DFT results

r2SCAN+rVV10 gives a film of TiN(100) (Fm-3m) on Rb2P3(111) (Fmmm) a shortest distance across of 2.63 Å and an interface dipole of 0.805 eV.
r2SCAN+rVV10 gives a film of Zr(0001) (P6_3/mmc) on PbF2(111) (Fm-3m) a shortest distance across of 2.10 Å and an interface dipole of 0.445 eV.
r2SCAN+rVV10 gives a film of ZrSi2(001) (Cmcm) on Li2PdO2(001) (Immm) a shortest distance across of 1.83 Å and an interface dipole of 1.69 eV.
r2SCAN+rVV10 gives Fm-3m Pt(100) on F-43m YNiSb(110), fit 3 a shortest distance across of 2.47 Å and an interface dipole of 2.26 eV.